{"formula": "(010)-oriented monoclinic BiSb3SeTe5 surface", "sg": "Cm", "case": "film 6.4 angstroms in thickness", "xc": "MACE-MPA-0+D3(BJ) (machine-learned potential)", "surface energy [J/m²]": 0.58}